DFT results

PBEsol gives SrBiS2Cl (space group C2/m) (on the lattice of CaBiS2Cl) a calculated smallest valence-to-conduction band gap at the same k-point of 2.220 eV.
PBEsol predicts that Cu<sub>3</sub>PTe<sub>4</sub> (space group P-43m, no. 215) (remark: metallic, and in good metals electrons carry most of the heat; the lattice part leaves out scattering by electrons, so may be too high) has a lowest zone-center optical phonon frequency (negative if imaginary) of 49.74 cm⁻¹, a κ<sub>l</sub>,avg (300 K) of 6.516 W/(m K) and a mean κ<sub>lat</sub> of the monoisotopic crystal at T = 300 K of 6.628 W/(m K).